Crystal & Symmetry & Theory & Result \\
\hline
Sc2Rh4ZnIn & R-3m & r2SCAN & interband imaginary permittivity ε″ at 3 eV 11; interband imaginary permittivity ε″ at 5 eV 11 \\
monoclinic ScZr$_4$Zn & C2/c, monoclinic & r2SCAN & interband imaginary permittivity ε″ at 0.5 eV 85; interband imaginary permittivity ε″ at 0.75 eV 71; interband imaginary permittivity ε″ at 1 eV 55; interband imaginary permittivity ε″ at 1.25 eV 43; interband imaginary permittivity ε″ at 1.5 eV 33; interband imaginary permittivity ε″ at 2 eV 23 \\
monoclinic Zr$_2$ZnGe$_2$ & C2/m, monoclinic & r2SCAN & interband imaginary permittivity ε″ at 0.5 eV 65; interband imaginary permittivity ε″ at 0.75 eV 43; interband imaginary permittivity ε″ at 1 eV 35; interband imaginary permittivity ε″ at 1.25 eV 30; interband imaginary permittivity ε″ at 1.5 eV 25; interband imaginary permittivity ε″ at 2 eV 21 \\
tetragonal La$_2$MgSnN & P4/mmm, tetragonal & r2SCAN & interband imaginary permittivity ε″ at 3 eV 12; interband imaginary permittivity ε″ at 5 eV 9.0 \\
orthorhombic Ag$_3$S$_2$ & Fdd2, orthorhombic & r2SCAN & interband imaginary permittivity ε″ at 0.5 eV 7.8; interband imaginary permittivity ε″ at 0.75 eV 14; interband imaginary permittivity ε″ at 1 eV 8.1; interband imaginary permittivity ε″ at 1.25 eV 4.9; interband imaginary permittivity ε″ at 1.5 eV 4.9; interband imaginary permittivity ε″ at 2 eV 4.4 \\
MgTiIrPt & I-4m2 & r2SCAN & interband imaginary permittivity ε″ at 0.5 eV 29; interband imaginary permittivity ε″ at 0.75 eV 24; interband imaginary permittivity ε″ at 1 eV 22; interband imaginary permittivity ε″ at 1.25 eV 24; interband imaginary permittivity ε″ at 1.5 eV 30; interband imaginary permittivity ε″ at 2 eV 26 \\
tetragonal YPtCuSi$_2$ & P4/nmm, tetragonal & r2SCAN & interband imaginary permittivity ε″ at 3 eV 11; interband imaginary permittivity ε″ at 5 eV 7.9 \\
DyRuB2 & Pnma & r2SCAN & interband imaginary permittivity ε″ at 3 eV 15; interband imaginary permittivity ε″ at 5 eV 10 \\